{"compound": "amorphous Ga-Zn oxide (Ga:Zn = 1:2)", "system": "Ga atom (with a share of the trapped electrons; neighbours O at 1.91, 1.93 and 2.00 Å; nearest metal Zn at 2.47 Å; 1.42 Å from the defect) at an O vacancy (charge 0; the missing O was bonded to 1 Ga and 3 Zn; nearest metals Ga at 1.4 Å, Zn at 2.0 Å, Zn at 2.4 Å, Zn at 2.5 Å and Ga at 3.4 Å)", "method": "r²SCAN", "remark": "a learned potential made the glass; includes a lasting rearrangement of the glass", "number of s electrons gained within the atom's sphere on introducing the defect": 0.13}